* AlBN2 (space group P-6m2): QSGW calculated E_g 5.33 eV
* copper(I) tetracyanoborate (space group P-43m): r2SCAN calculated E_g 3.45 eV
* SnAg2BeTe4 (space group C2): r2SCAN calculated E_g 0.66 eV
* B1 indium phosphide, -1.5% biaxial strain in the (001) plane: AM05 calculated E_g 0.00 eV [measured: unstrained InP (phase not stated): band gap = 1.41 eV (77 K, direct)]
* LaKAs (space group Imm2), at 2 GPa: r2SCAN calculated E_g 0.00 eV
* C3H9ClGe (space group P21/m): SCAN calculated E_g 5.92 eV
* PbBa4O5 (space group I4/m): BLYP calculated E_g 2.33 eV
* AlCu6Zr (space group P4/mmm), on the lattice of ZrPt6Al: HSE06 calculated E_g 0.00 eV